First-principles data

compound	symmetry	theory	result
SrAg2SnO4	C2/c	DFT (r2SCAN)	density 6.21 g/cm³; energy above competing phases 56 meV/atom; cohesive energy 4.32 eV/atom
Mn2InUO6	R3	r2SCAN+U	formation energy -2.56 eV per atom
VMg2O3	P21/m	r2SCAN+U	largest atomic moment 2.19 μB; magnetisation 0.00 T; lead of parallel spins over the best other order -197 meV per magnetic atom
PtN2	Pa-3	hybrid DFT (HSE06)	theoretical least direct gap 2.74 eV; theoretical band gap with spin-orbit coupling 2.44 eV
chalcopyrite AgInS2	I-42d	r2SCAN+rVV10	shear modulus 13 GPa; Young's modulus 38 GPa
MnMo3C2	Pc	DFT (r2SCAN)	magnetic moment 0.00 μB per atom
Pa2RbCsTe6	Fm-3m	r2SCAN+rVV10	shear modulus 20 GPa; Young's modulus 53 GPa
Ta2O2N	P-6c2	DFT (r2SCAN)	magnetic moment 0.00 μB per atom
RuFeSi	Cmcm	DFT (r2SCAN)	formation energy -0.35 eV per atom
Ba3Ir2O9	R-3c	DFT (r2SCAN)	lead of the best altermagnetic order over the best other -42.7 meV per magnetic atom
La2Co2S5	R-3m	r2SCAN+rVV10	formation energy -1.36 eV per atom
Ba2HfOS3	Pnma	DFT (r2SCAN)	density 4.60 g/cm³; energy above competing phases 195 meV/atom; cohesive energy 5.61 eV/atom
CuY3O5	P31m	DFT (r2SCAN)	magnetic moment 0.00 μB per atom
Ta3Si2	P4/mbm	DFT (r2SCAN)	formation energy -0.61 eV per atom
boron subarsenide (B6As)	Pmna	diffusion Monte Carlo on cohesion (with LDA's fixed nodes)	cohesive energy by diffusion Monte Carlo 5.61 eV per atom
Ta2Mn4O9	P-3c1	r2SCAN+U	shear modulus 56 GPa; Young's modulus 150 GPa